Computed values

CsInBr2 [R-3m], +2.25% biaxial strain in the (0001) plane, other dimensions held by BLYP -> strain energy 3.465 meV per atom, mean biaxial stress (tension positive) 0.497 GPa